crystal, symmetry, functional, energy of formation [eV per atom]
trigonal AsGa₃P₂, P3m1, r2SCAN, -0.49
hexagonal NaPd₃Tl₆, P6/mmm, r2SCAN, -0.10
hexagonal Al₃BC₃, P6₃/mmc, r²SCAN+rVV10, -0.21
rhombohedral Ge₃Ir₂Te₃, R3̄, r²SCAN+D4, -0.36